DFT results

formula, case, functional, remark, mean length of the C-W bonds to the surface [Å], mean Bader charge of a molecule's largest adsorbed fragment [e], change in the cell's dipole moment from the uninhibited surface (positive if its positive end points outward) [e Å]
clean W(110), "full inhibitor layer of 1,3-dimethylimidazol-2-ylidene (bound by IMe → C5H7N2* + ½ H2), 3.4 molecules per nm² in a 1.48 nm² surface cell", r2SCAN+rVV10, the full layer is bonded otherwise than a lone molecule, 2.29, -0.72, 2.50